Calculated properties

crystal, symmetry, system, functional, remark, result
aqueous-phase F⁻ + SiH₃-SiH₃ step cleaving the Si-Si bond (cluster representation of silicon), -, "with 4 extra explicit water molecules and 1 M etchant, via an associative route", ωB97M-V/SMD//B3LYP-D4, "this method missed its lab check; rough, as its top isn't a saddle", gas-phase electronic part of the Gibbs energy barrier at 25 °C 3.9 kJ/mol; continuum solvation part of the Gibbs energy barrier at 25 °C 34.1 kJ/mol; zero-point part of the Gibbs energy barrier at 25 °C 0.7 kJ/mol; thermal enthalpy part of the Gibbs energy barrier at 25 °C 3.1 kJ/mol; entropic (-TΔS) part of the Gibbs energy barrier at 25 °C 40.2 kJ/mol
SiC, "P6₃mc, hexagonal", "polytype 6H, shear plane (101̄0), shear direction [1̄21̄0], other σ_ij = 0", r²SCAN, -, volume change (at 21% shear strain) -0.3 %; volume change (at 24.5% shear strain) -0.6 %; volume change (at 28% shear strain) -1.1 %; volume change (at 31.5% shear strain) -1.8 %; volume change (at 35% shear strain) -2.7 %
monoclinic ZrO₂, "P2₁/c, monoclinic", "vanadium-on-Zr substitution, lowest-energy configuration for each charge state", HSE, the supercell may bias an open shell's anisotropy; not checked against measurements, lowest principal value of the elastic dipole (positive if it expands the crystal) (charge 0) -12.4 eV; middle principal value of the elastic dipole (positive if it expands the crystal) (charge 0) -5.9 eV; highest principal value of the elastic dipole (positive if it expands the crystal) (charge 0) -0.5 eV
"amorphous mixed oxide of indium, gallium and zinc in the atomic proportions 3:2:1", -, hydroxyl's O at interstitial H (charge +1), r2SCAN with half a core hole, such values missed their lab check; a learned potential made the glass; some sites include a lasting rearrangement of the glass, "onset of the O K-edge absorption (where the cross-section reaches 0.25 Mb, with 1 eV broadening, calibrated to ZnO's measured peak, mean over the 8 sites where it's bonded to 2 In and 1 Ga) 533.63 eV; onset of the O K-edge absorption (where the cross-section reaches 0.25 Mb, with 1 eV broadening, calibrated to ZnO's measured peak, mean over the 4 sites where it's bonded to 2 In and 1 Zn) 533.17 eV; onset of the O K-edge absorption (where the cross-section reaches 0.25 Mb, with 1 eV broadening, calibrated to ZnO's measured peak, mean over the 5 sites where it's bonded to 1 In and 1 Ga) 533.71 eV; centroid of the O K-edge absorption (over 528 to 548 eV, with 1 eV broadening, calibrated to ZnO's measured peak, mean over 32 sites) 540.07 eV; centroid of the O K-edge absorption (over 528 to 548 eV, with 1 eV broadening, calibrated to ZnO's measured peak, lowest of 32 sites) 539.67 eV; centroid of the O K-edge absorption (over 528 to 548 eV, with 1 eV broadening, calibrated to ZnO's measured peak, highest of 32 sites) 540.67 eV"
protolytic elimination of HCl from WOClI₃ + HI to form WOI₄ in the gas phase, -, -, r2SCAN-D4//ωB97X-D3(BJ), the same calculation in ωB97M-V missed its lab check on activation energies, "activation enthalpy at 298 K (from separated reactants, singlet path) 36.8 kJ/mol"
α-cristobalite SiO₂(101) with a single-silanol density of 4.9 nm⁻², -, "band of the C-C stretch of CH bonded to two C and Ru (the lower in wavenumber of 2 such; one mode per cell) at the reacting site before the step O-Ru(C5H5)(CO)2* + H2O → O-Ru(OH)(CO)2* + CpH (earlier: RuCpEt(CO)2 binds at O-H and loses Et as C2H6), A_cell = 1.6 nm²", rev-vdW-DF2, not checked against measurements, "infrared intensity (per cell, field normal to the surface) 1.3 km/mol"
"near-interface V_O, amorphous HfO₂ on 1L WS₂", -, "4.2 Å from interface 1 in a-HfO₂, coordinated by 3 Hf", HSE06+D3(BJ), one site in one model; one charge is only metastable; this method missed its lab check; includes rebonding, mass-weighted displacement ΔQ between the charge states (+1/0) 4.2 amu^½ Å
clean C54-TiSi₂(001) slab, -, "Ti atom (bonded to 4 O, and to 2 Si of the surface) of intact adsorbed Ti(OiPr)4, 0.64 nm⁻² coverage", r2SCAN ΔSCF on r2SCAN+rVV10 geometries, "its lab check passed, but had no case like this; the thin slab distorts; the surface is metastable, as it has a lower form; its calibration, in a metal, may not carry over; less sure for a transition metal in a compound", "core-level Ti 2p3/2 binding energy (from the Fermi level, calibrated to one measured line) 455.29 eV"
YAG (Al₅Y₃O₁₂), "Ia3̄d, cubic", "Rh-on-Y substitution, using elemental reference phases for the atomic chemical potentials", HSE, a hybrid suits this metal reservoir poorly; not checked against measurements, formation energy with Fermi level at valence band top (charge -2) 16.99 eV
gas-phase dissociative ionization e⁻ + Mn(EtCp)(OH) → Mn(OH) + EtCp⁺ + 2 e⁻, -, -, B2GP-PLYP-D3(BJ)//ωB97X-D3(BJ), not checked against measurements; a ground state's spin is unsure, thermochemical threshold energy at 0 K 11.04 eV
CdTe, "F4̄3m, cubic", "Ag interstitial at the Te-core 30° Shockley partial dislocation, dislocation with b = 1/6⟨112⟩ and u = ⟨110⟩ on the (111) slip plane, lowest-energy core found, one defect per 18.5 Å of dislocation", r²SCAN, "this method missed its lab check in Si; includes the potential of a charged line, which depends on the cell", "binding energy to the dislocation (positive if they attract, Fermi level 0.51 eV above the valence band) 1.13 eV; binding energy to the dislocation (positive if they attract, Fermi level 1.12 eV above the valence band) 1.13 eV"
reaction Al(C2H5)(Cp)* → Al(C2H5)* + (Cp)* on Al/Sc-terminated Al3Sc(111), -, -, rev-vdW-DF2, this method puts whole depositions too far uphill, reaction energy (each species adsorbed separately) -0.90 eV